Computed values

At the r2SCAN meta-GGA level, W substituting for Al at the Σ7 (321)[-111] symmetric tilt grain boundary in CsCl-type NiAl (1.09 solute atoms per nm²) shows a minimum W-Ni distance of 2.46 Å, a minimum W-Al distance of 2.70 Å, a q_Bader(W solute) of 0.36 e and an expansion normal to the boundary relative to the clean boundary of 0.01 Å.